Simulation summary

formula, case, theory, remark, ¹⁷O NMR quadrupolar coupling parameter C_Q [MHz]
amorphous InGaZnO4, "O atom (bonded to 2 Ga and 1 Zn; 3.29 Å from the defect) at an O vacancy holding one H (charge -1; as H on metal; the missing O was bonded to 2 Ga and 1 Zn; nearest metals Ga at 1.9 Å, Zn at 2.5 Å, Ga at 2.9 Å, Ga at 3.1 Å and In at 3.6 Å)", LAK on r²SCAN geometries, "such values missed their lab check; a learned potential made the glass; metals trap two of the electrons, and in HSE06 such forms are almost never as stable as charge +1; includes a lasting rearrangement of the glass", 5.91